Computed values

According to r²SCAN, the 13 O atoms (those within 4 Å of the defect) at an O vacancy holding one H (charge -1; as H on metal; the missing O was bonded to 3 In and 1 Ga; nearest metals In at 2.2 Å, In at 2.6 Å, Ga at 2.7 Å, In at 2.8 Å and In at 3.3 Å) in a-In–Ga–Zn–O with cation ratio In:Ga:Zn = 5:1:6 (remark: not checked against measurements; a learned potential made the glass; it may ionize in a larger cell; metals trap two of the electrons, and in HSE06 such forms are almost never as stable as charge +1; without the cell's charged background, about 0.2 eV higher per unit of positive charge) has an average O 1s XPS binding-energy shift (initial-state approximation, referenced to the same atoms without the defect) of -0.04 eV. At the r²SCAN level, the 9 O atoms (those within 4 Å of the defect) at interstitial H (charge -1; as H on metal; nearest metals Zn at 1.6 Å, Zn at 1.8 Å, Ga at 3.2 Å, Ga at 3.4 Å and Zn at 3.5 Å) in amorphous Ga-Zn-O with Ga:Zn = 1:2 (remark: not checked against measurements; a learned potential made the glass; usually not the lowest form at this charge; includes a lasting rearrangement of the glass; without the cell's charged background, about 0.2 eV higher per unit of positive charge) shows an average O 1s XPS binding-energy shift (initial-state approximation, referenced to the same atoms without the defect) of -0.32 eV. At the r²SCAN level, the 11 O atoms (those within 4 Å of the defect) at an O vacancy (charge 0; the missing O was bonded to 1 In, 1 Ga and 2 Zn; nearest metals In at 1.6 Å, Ga at 1.9 Å, Zn at 2.1 Å, Zn at 2.1 Å and Zn at 3.5 Å) in a-In–Ga–Zn–O with cation ratio In:Ga:Zn = 1:3:6 (remark: not checked against measurements; a learned potential made the glass) shows an average O 1s XPS binding-energy shift (initial-state approximation, referenced to the same atoms without the defect) of 0.12 eV. At the r²SCAN level, the 10 non-hydroxyl O atoms (those within 4 Å of the defect) at interstitial H (charge -1; as a hydroxyl; nearest metals Zn at 2.6 Å, Zn at 2.7 Å, In at 3.0 Å, Ga at 3.5 Å and In at 3.8 Å) in a-InGaZnO₄ (low density, 4.75 g/cc) (remark: not checked against measurements; a learned potential made the glass; the structure isn't a minimum in HSE06; metals trap two of the electrons, and in HSE06 such forms are almost never as stable as charge +1; includes a lasting rearrangement of the glass; without the cell's charged background, about 0.2 eV higher per unit of positive charge) shows an average O 1s XPS binding-energy shift (initial-state approximation, referenced to the same atoms without the defect) of 0.05 eV. According to r²SCAN, the 21 O atoms (those within 4 Å of the defect) at an O vacancy with one H 3.3 Å away (charge -1; as H on metal; the missing O was bonded to 2 Ga and 1 Zn; the metals nearest to the vacant site are In at 1.5 Å, Ga at 1.8 Å, Zn at 2.1 Å, In at 3.2 Å and Ga at 3.3 Å) in a-In–Ga–Zn–O with cation ratio In:Ga:Zn = 1:2:1 (remark: not checked against measurements; a learned potential made the glass; metals trap two of the electrons, and in HSE06 such forms are almost never as stable as charge +1; without the cell's charged background, about 0.2 eV higher per unit of positive charge) has an average O 1s XPS binding-energy shift (initial-state approximation, referenced to the same atoms without the defect) of -0.20 eV. According to r²SCAN, the 10 non-hydroxyl O atoms (those within 4 Å of the defect) at interstitial H (charge +1; as a hydroxyl; nearest metals In at 2.5 Å, In at 2.6 Å, In at 2.6 Å, In at 2.7 Å and Ga at 2.8 Å) in amorphous In-Ga-Zn oxide (In:Ga:Zn = 4:1:1) (remark: not checked against measurements; a learned potential made the glass; without the cell's charged background, about 0.2 eV higher per unit of positive charge) has an average O 1s XPS binding-energy shift (initial-state approximation, referenced to the same atoms without the defect) of 0.06 eV. According to r²SCAN, the 17 O atoms (those within 4 Å of the defect) at an O vacancy with one H 2.3 Å away (charge -1; as H on metal; the missing O was bonded to 1 In and 2 Zn; the metals nearest to the vacant site are Zn at 1.5 Å, Zn at 1.6 Å, In at 1.8 Å, In at 3.0 Å and In at 3.7 Å) in amorphous In-Zn-O with In:Zn = 5:1 (remark: not checked against measurements; a learned potential made the glass; it may ionize in a larger cell; metals trap two of the electrons, and in HSE06 such forms are almost never as stable as charge +1; without the cell's charged background, about 0.2 eV higher per unit of positive charge) has an average O 1s XPS binding-energy shift (initial-state approximation, referenced to the same atoms without the defect) of -0.12 eV. According to r²SCAN, the 12 O atoms (those within 4 Å of the defect) at an O vacancy (charge 0; the missing O was bonded to 3 Ga; nearest metals Ga at 1.4 Å, Ga at 1.7 Å, Ga at 2.3 Å, Ga at 3.3 Å and Ga at 3.4 Å) in Ga₂O₃ (amorphous) (remark: not checked against measurements; a learned potential made the glass; includes a lasting rearrangement of the glass) has an average O 1s XPS binding-energy shift (initial-state approximation, referenced to the same atoms without the defect) of -0.22 eV. According to r²SCAN, the 14 O atoms (those within 4 Å of the defect) at an O vacancy (charge 0; the missing O was bonded to 1 In and 2 Ga; nearest metals Ga at 1.5 Å, In at 1.8 Å, Ga at 2.3 Å, Ga at 3.2 Å and Ga at 3.4 Å) in amorphous In-Ga oxide (In:Ga = 1:5) (remark: not checked against measurements; a learned potential made the glass) has an average O 1s XPS binding-energy shift (initial-state approximation, referenced to the same atoms without the defect) of 0.01 eV. According to r²SCAN, the 10 O atoms (those within 4 Å of the defect) at an O vacancy (charge +2; the missing O was bonded to 1 Ga and 3 Zn; nearest metals Zn at 2.3 Å, Zn at 2.4 Å, Zn at 2.5 Å, Ga at 3.1 Å and Zn at 3.4 Å) in amorphous Ga-Zn-O with Ga:Zn = 1:5 (remark: not checked against measurements; a learned potential made the glass; includes a lasting rearrangement of the glass; without the cell's charged background, about 0.2 eV higher per unit of positive charge) has an average O 1s XPS binding-energy shift (initial-state approximation, referenced to the same atoms without the defect) of 0.23 eV. According to r²SCAN, the 16 O atoms (those within 4 Å of the defect) at an O vacancy with one H 3.0 Å away (charge -1; as H on metal; the missing O was bonded to 2 Ga and 1 Zn; the metals nearest to the vacant site are Zn at 1.8 Å, In at 2.0 Å, In at 2.5 Å, Ga at 3.3 Å and Ga at 3.5 Å) in amorphous In-Ga-Zn oxide (In:Ga:Zn = 2:3:1) (remark: not checked against measurements; a learned potential made the glass; metals trap two of the electrons, and in HSE06 such forms are almost never as stable as charge +1; includes a lasting rearrangement of the glass; without the cell's charged background, about 0.2 eV higher per unit of positive charge) has an average O 1s XPS binding-energy shift (initial-state approximation, referenced to the same atoms without the defect) of 0.12 eV. According to r²SCAN, the 11 non-hydroxyl O atoms (those within 4 Å of the defect) at interstitial H (charge +1; as a hydroxyl; nearest metals Zn at 2.4 Å, Ga at 2.4 Å, In at 2.4 Å, Zn at 2.6 Å and In at 2.7 Å) in a-In–Ga–Zn–O with cation ratio In:Ga:Zn = 2:1:3 (remark: not checked against measurements; a learned potential made the glass; includes a lasting rearrangement of the glass; without the cell's charged background, about 0.2 eV higher per unit of positive charge) has an average O 1s XPS binding-energy shift (initial-state approximation, referenced to the same atoms without the defect) of 0.06 eV.